| Crystal | System | Method | Remark | Infrared band strength per cell for out-of-plane polarisation [km/mol] |
|---|---|---|---|---|
| α-cristobalite SiO2(101) with a single-silanol density of 4.9 nm⁻² | band of the Si-O stretch of O bonded to Si and Zr (mixed with the Zr-O stretch of O bonded to Si and Zr; one mode per cell) at the reacting site after the step O-SiMe3* + ZrCl4 → O-ZrCl3* + SiMe3Cl (earlier: SiMe3(NMe2) binds at O-H and loses NMe2 as HNMe2), 1.6 nm² cell | GGA-PBEsol | not checked against measurements; the product may have lower forms | 420 |
| β-phase Si3N4 (0001) surface with areal densities of 6.0 NH2/nm² and 6.0 NH/nm² | band of the N-H stretch of weakly hydrogen-bonded NH bonded to two Si (3 modes per cell) at the reacting site before the step N-H* + HfI4 → N-HfI3* + HI, 1.5 nm² cell | r2SCAN+rVV10 | not checked against measurements | 33 |
| Si(100)-(2×1), with one H on each dimer atom | band of the C-C stretch of CH3 bonded to C (mixed with the rock of CH3 bonded to C; the 2nd highest in wavenumber of 3 such; one mode per cell) at the reacting site after the step Si-H* + Mo(NtBu)2(NMe2)2 → Si-Mo(NtBu)2(NMe2)* + HNMe2, 1.2 nm² cell | r2SCAN+rVV10 | not checked against measurements; the product may have lower forms | 0.1 |